Simulation summary

Q: What does r²SCAN give for GdSF (P4/nmm) (at 300 K)?
A: The cubic forces at classical thermal displacements percent of harmonic is 14, the four phonon percent of heat carrying phonons scattering is 5 and the tunnelling percent of conductivity is 4.